{"formula": "gaseous VH(vinyl)3", "case": "name: hydridotrivinylvanadium", "xc": "binary-encounter-Bethe (BEB) theory on Hartree-Fock orbitals with an ωB97M-V threshold", "remark": "not checked against measurements", "peak electron-impact total ionization cross section (TICS) [Å²]": 18.7, "energy of the electron-impact ionisation cross-section maximum [eV]": 74}